crystal  symmetry  case  theory  remark  surface energy [J/m2]
BiNiFeSbS2  P21  (001) surface  r²SCAN+rVV10  -  0.71
NdYGaAlO$_{6}$ (11$\bar{2}$) surface  P$\bar{1}$  -  r2SCAN meta-GGA  -  1.48
ZnTi$_{6}$N$_{4}$ (130) surface  Cmcm  -  r2SCAN meta-GGA  -  1.75
Sc$_{3}$Zr$_{3}$In$_{2}$ (0001) surface  R$\bar{3}$m  -  r2SCAN meta-GGA  -  1.39
PdSbO$_{4}$ (010) surface  Cmmm  -  r2SCAN meta-GGA  -  0.40
TlGa$_{3}$Mo$_{3}$O$_{11}$ (10$\bar{1}$1) surface  P6$_{3}$mc  -  r2SCAN meta-GGA  may be polar  1.80
CaCo2O4  P2/m  (10-2) surface, no spin  r²SCAN+rVV10  -  1.88
HfWSi (101) surface  Pnma  -  r2SCAN meta-GGA  -  2.56
CoTiTaO6  P42nm  (101) surface, no spin  r²SCAN+U  may be polar  1.64
SrCa$_{2}$N$_{2}$ (100) surface  C2/m  -  r2SCAN meta-GGA  may be polar  0.85
LaBi2Cu3O3S3  Pmmn  (201) surface  r2SCAN meta-GGA  -  0.61
Zr$_{3}$MoSi$_{4}$O$_{16}$ (100) surface  Pmm2  -  r2SCAN meta-GGA  -  1.00